AgInTeSe [No. 122], random-alloy phase
functional: r2SCAN+rVV10
avg. NN spacing (Ag–Te): 2.77 Å
avg. NN spacing (Ag–Se): 2.65 Å
avg. NN spacing (In–Te): 2.79 Å
avg. NN spacing (In–Se): 2.62 Å

Ca$_x$Mg$_{1-x}$O (x = 0.492) [No. 225], random-alloy phase
functional: r²SCAN
avg. NN spacing (Ca–O): 2.32 Å
avg. NN spacing (Mg–O): 2.21 Å

Ti$_2$In$_{0.5}$Al$_{0.5}$N [No. 194], random-alloy phase
functional: r²SCAN
avg. NN spacing (Ti–In): 2.92 Å
avg. NN spacing (Ti–Al): 2.89 Å
mean nearest-neighbour In–In distance: 3.07 Å
avg. NN spacing (In–Al): 3.02 Å
mean nearest-neighbour Al–Al distance: 2.97 Å

Ba3V0.5P1.5O8 [R-3m], random alloy
functional: r²SCAN
avg. NN spacing (V–O): 1.71 Å
avg. NN spacing (P–O): 1.55 Å

Co$_x$Fe$_{1-x}$B (x = 0.5) [No. 62], random-alloy phase
functional: r²SCAN
avg. NN spacing (Co–B): 2.12 Å
avg. NN spacing (Fe–B): 2.14 Å

HgSe$_{1-x}$Te$_x$ (x = 0.262) [No. 154], random-alloy phase
functional: r2SCAN+rVV10
avg. NN spacing (Hg–Se): 2.54 Å
avg. NN spacing (Hg–Te): 2.69 Å

LuV$_x$Ni$_{1-x}$O$_3$ (x = 0.125) [No. 62], random-alloy phase
functional: r2SCAN+U
avg. NN spacing (V–O): 1.89 Å
avg. NN spacing (Ni–O): 1.99 Å

Ti2In0.75Al0.25N [P63/mmc], random alloy
functional: r²SCAN
avg. NN spacing (Ti–In): 2.95 Å
avg. NN spacing (Ti–Al): 2.91 Å
mean nearest-neighbour In–In distance: 3.06 Å
avg. NN spacing (In–Al): 3.03 Å
mean nearest-neighbour Al–Al distance: 2.98 Å

CaCu3MnTi3O12 [Im-3], random alloy
functional: r2SCAN+U
avg. NN spacing (Mn–O): 1.91 Å
avg. NN spacing (Ti–O): 1.96 Å

Hf(S$_{1-x}$Se$_x$)$_2$ (x = 0.111) [No. 164], random-alloy phase
functional: r2SCAN+rVV10
avg. NN spacing (Hf–S): 2.54 Å
avg. NN spacing (Hf–Se): 2.66 Å

Pd$_x$Rh$_{1-x}$Te (x = 0.5) [No. 194], random-alloy phase
functional: r²SCAN
mean nearest-neighbour Pd–Pd distance: 2.83 Å
avg. NN spacing (Pd–Rh): 2.87 Å
avg. NN spacing (Pd–Te): 2.81 Å
mean nearest-neighbour Rh–Rh distance: 2.89 Å
avg. NN spacing (Rh–Te): 2.73 Å

Ir$_x$Rh$_{1-x}$O$_2$ (x = 0.5) [No. 136], random-alloy phase
functional: r²SCAN
avg. NN spacing (Ir–O): 1.97 Å
avg. NN spacing (Rh–O): 1.98 Å

Pt$_x$W$_{1-x}$Se$_2$ (x = 0.762) [No. 164], random-alloy phase
functional: r2SCAN+rVV10
avg. NN spacing (Pt–Se): 2.52 Å
avg. NN spacing (W–Se): 2.57 Å

Ti5Ge2.25Ga0.75 [P63/mcm], random alloy
functional: r²SCAN
avg. NN spacing (Ti–Ge): 2.69 Å
avg. NN spacing (Ti–Ga): 2.70 Å
mean nearest-neighbour Ge–Ge distance: 3.11 Å
avg. NN spacing (Ge–Ga): 3.07 Å
mean nearest-neighbour Ga–Ga distance: 3.06 Å

CaV0.75Fe0.25O3 [Pnma], random alloy
functional: r2SCAN+U
avg. NN spacing (V–O): 1.92 Å
avg. NN spacing (Fe–O): 2.00 Å

LaGdO3 [P-3m1], random alloy
functional: r²SCAN
avg. NN spacing (La–O): 2.51 Å
avg. NN spacing (Gd–O): 2.44 Å

CoGa$_{1-x}$Zr$_x$ (x = 0.267) [No. 221], random-alloy phase
functional: r²SCAN
avg. NN spacing (Co–Ga): 2.54 Å
avg. NN spacing (Co–Zr): 2.62 Å

Mo0.476V0.524Si2 [P6222], random alloy
functional: r²SCAN
avg. NN spacing (Mo–Si): 2.61 Å
avg. NN spacing (V–Si): 2.58 Å

Ba(Mg$_x$Ag$_{1-x}$)$_2$Ge$_2$ (x = 0.75) [No. 139], random-alloy phase
functional: r²SCAN
avg. NN spacing (Mg–Ge): 2.78 Å
avg. NN spacing (Ag–Ge): 2.77 Å

As$_2$Te$_{0.333}$Se$_{2.667}$ [No. 12], random-alloy phase
functional: r2SCAN+rVV10
avg. NN spacing (As–Te): 2.78 Å
avg. NN spacing (As–Se): 2.63 Å

CuGa$_x$B$_{1-x}$Se$_2$ (x = 0.75) [No. 122], random-alloy phase
functional: r²SCAN
avg. NN spacing (Ga–Se): 2.42 Å
avg. NN spacing (B–Se): 2.12 Å

Ni0.75Mn0.25TiO3 [R-3], random alloy
functional: r2SCAN+U
avg. NN spacing (Ni–O): 2.09 Å
avg. NN spacing (Mn–O): 2.16 Å

V$_x$Sn$_{1-x}$O$_2$ (x = 0.5) [No. 51], random-alloy phase
functional: r2SCAN+U
avg. NN spacing (V–O): 1.96 Å
avg. NN spacing (Sn–O): 2.05 Å

AgAl(S$_{1-x}$Se$_x$)$_2$ (x = 0.104) [No. 122], random-alloy phase
functional: r²SCAN
avg. NN spacing (Ag–S): 2.57 Å
avg. NN spacing (Ag–Se): 2.67 Å
avg. NN spacing (Al–S): 2.26 Å
avg. NN spacing (Al–Se): 2.38 Å